We ran DFT-PBEsol on B<sub>4</sub>As<sub>3</sub>P [P-43m] (remark: doubtful) and found that its average high-frequency dielectric constant is 9.796, its average lattice thermal conductivity at 300 K is 376.9 W/(m K), its directionally averaged lattice thermal conductivity at 300 K without isotope scattering is 397.8 W/(m K) and its directionally averaged long-wavelength refractive index is 3.130.

When In<sub>2</sub>P<sub>2</sub>S<sub>2</sub>TeSe<sub>5</sub> [P1] is calculated with DFT-PBEsol (remark: doubtful), the average high-frequency dielectric constant is 8.217 and the directionally averaged long-wavelength refractive index is 2.867.

We ran EV93 on Na<sub>2</sub>CsRbSeS [Imm2] and found that its average high-frequency dielectric constant is 3.563 and its directionally averaged long-wavelength refractive index is 1.888.

We ran r²SCAN+D4 on MgZn4Te5 [I-4] and found that its average high-frequency dielectric constant is 7.151, its directionally averaged long-wavelength refractive index is 2.674 and its birefringence (n<sub>e</sub> − n<sub>o</sub>) is -0.001.

When Be<sub>2</sub>Na<sub>2</sub>SbAs [P-6m2] (superlattice period 1 + 1) is calculated with DFT (LDA) (remark: doubtful), the average high-frequency dielectric constant is 9.675 and the directionally averaged long-wavelength refractive index is 3.111.

We ran DFT-PBEsol on Lu<sub>2</sub>S<sub>2</sub>Se [Immm] and found that its average high-frequency dielectric constant is 7.021 and its directionally averaged long-wavelength refractive index is 2.650.

We ran DFT-r2SCAN on AgYBaSSe<sub>2</sub> [Cmcm] and found that its average high-frequency dielectric constant is 6.332 and its directionally averaged long-wavelength refractive index is 2.516.

We ran DFT-PBEsol on Na<sub>2</sub>BrCl [Cmmm] and found that its average high-frequency dielectric constant is 2.181 and its directionally averaged long-wavelength refractive index is 1.477.

When RbKCs<sub>2</sub>Te<sub>2</sub> [P-4m2] is calculated with DFT-r2SCAN, the average high-frequency dielectric constant is 3.263, the directionally averaged long-wavelength refractive index is 1.806 and the birefringence (n<sub>e</sub> − n<sub>o</sub>) is 0.000.

When CaBeF4 [I41/a] is calculated with r²SCAN+D3(BJ)-ATM, the average high-frequency dielectric constant is 2.139, the directionally averaged long-wavelength refractive index is 1.462 and the birefringence (n<sub>e</sub> − n<sub>o</sub>) is 0.005. Measurements on CaBeF4 (I41/amd) find a refractive index of 1.393 (at 589 nm, greatest principal value).

When CaGeSeO6 [P312] is calculated with SOGGA11, the average high-frequency dielectric constant is 3.304, the directionally averaged long-wavelength refractive index is 1.818 and the birefringence (n<sub>e</sub> − n<sub>o</sub>) is -0.195.

We ran DFT-PBEsol on ordered Cs0.5Rb0.5Li2Sb [Pmm2] (remark: doubtful) and found that its average high-frequency dielectric constant is 6.706 and its directionally averaged long-wavelength refractive index is 2.590.